Computed values

Q: What does DFT-PBEsol give for the (1 0 1) surface of Pt₅PdZn₄ in P4/mmm (11.1 Å thin film)?
A: The electronic density of states near the Fermi level (within about 0.2 eV) is 0.504 states/eV per atom.

Task: estimate the HSEsol result for the (1 0 0) surface of CaMgCu in Pbcm (11.4 Å thin film) (remark: doubtful).
Answer: electronic density of states near the Fermi level (within about 0.2 eV) 0.437 states/eV per atom

Q: What does DFT-PBEsol give for the (0 1 0) surface of BaMgAuGa₂ in Imm2 (11.4 Å thin film)?
A: The electronic density of states near the Fermi level (within about 0.2 eV) is 0.600 states/eV per atom.

Task: estimate the MS1 result for a thin film exposing the (101) face of Sr₂BiF₂ (slab thickness of about 8 Å, surface indexed in the ordered cell).
Answer: electronic density of states near the Fermi level (within about 0.2 eV) 0.254 states/eV per atom